According to r2SCAN+rVV10 with HSE06 band edges, Pm-3n V3Si(110) on Cmc21 BaMgF4(010) (remark: this method failed a lab check: a barrier's change between two metals on one substrate) has a Schottky barrier height for electrons of 1.47 eV and a Schottky barrier height for holes of 7.99 eV.
According to r2SCAN+rVV10, cubic LiBr (100) on monoclinic Ga2O3 (100) has a work of separation of 0.312 J m⁻², a closest atomic contact across the interface of 2.06 Å and an interface dipole of 0.0611 eV.
At the r2SCAN+rVV10 level, Fm-3m Ag(110) on R-3m CaCN2(11-20), fit 3 shows a closest atomic contact across the interface of 2.40 Å and an interface dipole of 1.27 eV.
At the HSE06 + spin-orbit coupling level, CdSe0.625Te0.375/CdSe on ZnTe(001) shows a conduction-band edge of CdSe above that of CdSe0.625Te0.375 of -0.179 eV, a valence-band edge of CdSe0.625Te0.375 above that of CdSe of 0.493 eV, a calculated Eg(CdSe0.625Te0.375) of 1.07 eV and a calculated Eg(CdSe) of 1.38 eV.
At the r2SCAN+rVV10 level, a Sn (100)/zircon-structured YVO4 (110) stack (remark: this method failed a lab check: a work of adhesion's change between two substrates) shows a work of separation of 0.400 J m⁻², a W_adh (upper limit 2 × metal surface energy) of 0.399 J m⁻² and a Young's contact angle of 109 deg.
At the r2SCAN+rVV10 with HSE06 band edges level, the WTe2/MoxW1−xSe2 (x = 0.5) vdW heterojunction shows a conduction-band edge of WTe2 above that of Mo0.5W0.5Se2 of 0.0794 eV.
At the QSGW level, In2CdGeN4 (I-42m) shows a calculated bandgap energy of 1.79 eV.
At the r2SCAN+rVV10 with HSE06 band edges level, F-43m SiGe(110) on Fm-3m NaCl(110), fit 2 shows a valence-band edge of SiGe above that of NaCl of 4.07 eV and a conduction-band edge of SiGe above that of NaCl of -1.61 eV.
At the r2SCAN+rVV10 with HSE06 band edges level, the trigonal MgCl2 (0001)/monoclinic Te2O5 (100) heterojunction, lattice match 3 shows a valence-band edge of MgCl2 above that of Te2O5 of 0.629 eV and a conduction-band edge of MgCl2 above that of Te2O5 of 4.30 eV.
According to DFT-r2SCAN, ordered In0.75Ga0.25N (Cm) has a V/N of 14.5 A^3/atom.
According to r2SCAN+rVV10 with HSE06 band edges, B2 TmTl (111) deposited on stannite-type Cu2CdGeTe4 (001) (remark: this method failed a lab check: a barrier's change between two metals on one substrate; 4f levels left out) has a Schottky barrier height for electrons of 0.398 eV and a Schottky barrier height for holes of 0.127 eV.
At the r2SCAN+rVV10 with HSE06 band edges level, the cubic Mg2Ge (111)/orthorhombic ZnGeN2 (010) heterojunction shows a valence-band edge of Mg2Ge above that of ZnGeN2 of 2.17 eV and a conduction-band edge of Mg2Ge above that of ZnGeN2 of -0.673 eV.
At the r2SCAN+rVV10 with HSE06 band edges level, the ferroelectric orthorhombic HfO2 (110)/chalcopyrite AgAlTe2 (110) heterojunction shows a valence-band edge of HfO2 above that of AgAlTe2 of -3.52 eV and a conduction-band edge of HfO2 above that of AgAlTe2 of 0.554 eV.
According to r2SCAN+rVV10 with HSE06 band edges, hexagonal close-packed Lu (10-11) deposited on cubic Rb2O (100), lattice match 4 (remark: this method failed a lab check: a barrier's change between two metals on one substrate) has a Schottky barrier height for electrons of 2.10 eV and a Schottky barrier height for holes of 0.646 eV.
According to r2SCAN+rVV10, tetragonal SnO2 (100) on trigonal Si3N4 (10-10) has a work of separation of 4.53 J m⁻², a closest atomic contact across the interface of 1.60 Å and an interface dipole of -0.952 eV.
According to r2SCAN+rVV10, the GeAs homobilayer has a work of separation of 0.296 J m⁻², an interlayer shear stiffness of 30.0 GPa/nm and an interlayer gap between outermost atomic planes of 1.87 Å.